DFT results

HSE06 hybrid DFT predicts that GaPbF7 (space group P21) has a theoretical least direct gap of 3.51 eV.
r2SCAN meta-GGA gives IrCo (space group Pmma) a density of 16.50 g/cm³, an energy above competing phases of 39 meV/atom, a cohesive energy of 5.89 eV/atom and a states at Fermi level of 0.94 per eV per atom.